Simulation summary

HSE06@PBE predicts that a 2D sheet of trigonal Pd3P2S8 in P-3m1, #164 (N = 2 layers) has a calculated smallest valence-to-conduction band gap at the same k-point of 2.873 eV.